Simulation summary

AgAuCu2La4Se8 (P2); PBEsol (remark: doubtful: the cell and its end members may not have kept one structure); energy of mixing from La2AuCuSe4 and La2AgCuSe4 in the Pma2 structure 0.071 meV/atom